Calculated properties

## monoclinic In₅Ga₂P₃As₄ (Cm, no. 8)
r2SCAN+D3(BJ)-ATM results
calculated widest gap near the Fermi level: 0.291 eV
calculated gap between filled and empty levels: 0.291 eV

## triclinic NiV₂F₁₂ (P1̄, no. 2), nanosheet, thickness of 2 layers
HISS results
electron affinity: 6.77 eV

## orthorhombic HfTi₃Ge₂ (Fmm2, no. 42)
PET-OMAD-S (machine-learned potential) results
shear modulus (Hill average): 56.62 GPa
Young's modulus (Hill average): 147.5 GPa
elastic constant C11: 156.5 GPa
elastic constant C12: 123.0 GPa
elastic constant C13: 76.74 GPa
elastic constant C33: 258.9 GPa

## D4-ordered silver antimony telluride, (110) surface, 15.0-Å-thick slab
PET-OMAD-S (machine-learned potential) results
surface energy: 0.26 J/m2

## alpha-copper indium diselenide, As-on-In substitution, with 10% arsenic
r2SCAN meta-GGA results
lattice constant a: 5.808 Å
lattice constant c: 11.65 Å
mean distance from the doped site to its 4 nearest neighbours: 2.635 Å
change in volume per atom: -0.020 %

## monoclinic CaOBr (C2/m, no. 12), nanosheet, thickness of 2 layers
r2SCAN meta-GGA results
remark: doubtful
hole mass (harmonic mean over directions): 0.929 m_e

## BaBi2O4 (R-3m), sheet, 1 layer
TASK results
hole mass (harmonic mean over directions): 0.877 m_e

## BiF2Cl, (001) film, about 14 Å thick (on the ordered crystal's own axes), with H for the outermost F
r2SCAN meta-GGA results
ionization energy: 6.01 eV

## triclinic Si₂SeS (P1, no. 1)
TPSSh results
calculated band gap: 0.89 eV

## hexagonal Y₁₀In₃Te₃ (P6̄2m, no. 189), neutral In monovacancy, 32-atom supercell, referenced to the pure elements
r2SCAN+D3(BJ)-ATM results
defect formation energy: 3.17 eV

## orthorhombic palladium tetrafluoride (PdF₄) (Fdd2, no. 43), (100) surface, 6.9-Å-thick slab
HSE06 hybrid DFT results
calculated band gap: 1.48 eV

## hexagonal Ti₆ZnBi (P6̄m2, no. 187), Ag-on-Bi substitution, 1 out of 6
r2SCAN meta-GGA results
lattice constant a: 5.808 Å
lattice constant c: 4.731 Å
mean distance from the doped site to its 12 nearest neighbours: 2.874 Å
change in volume per atom: -0.819 %